Crystal, Space group, Case, measured, Theory, Remark, Enthalpy of formation [eV per atom]
MgH₄ZnO₄, P2/m, "atomically thin sheet, 1 monolayer", -, PBE+D3(BJ), -, -1.43
TaPO5, C2/c, -, -, PBE, -, -2.51
ordered Mg₀.₃₇₅Zn₀.₆₂₅Te, Cm, -, -, PET-MAD-S 1.6 (machine-learned potential), -, -0.76
Ga₃In₂Sc₃, P-6m2, -, -, LDA, -, -0.38
MgGeO₃ ilmenite, -, -, "MgGeO3 (phase not stated): formation enthalpy -1208.3 kJ/mol, or -2.5046 eV/atom (298 K)", r2SCAN, doubtful: it includes the strain energy of another functional's geometry, -2.34
Hf₂SiGeTe₈, Cm, -, -, vdW-DF-cx, doubtful: it includes the strain energy of another functional's geometry, -0.45
Mg5ZnS2Se3Te, Pm, -, -, MACE-MPA-0 (machine-learned potential), -, -1.12
Al₃BSb₄, P-43m, -, -, MACE-MPA-0 (machine-learned potential), -, 0.05
CdLi₄P₂, R-3m, -, -, BLYP, -, -0.67
Ta₂O₅, Pmmn, -, Ta2O5 (phase not stated): formation enthalpy -2090.9 kJ/mol (298 K), r2SCAN, doubtful: it includes the strain energy of another functional's geometry, -3.08
SnWO5, Pm, -, -, rSCAN, doubtful: it includes the strain energy of another functional's geometry, -1.97
SnHfGeSi₃N₈, Pm, -, -, PBEsol, doubtful, -0.75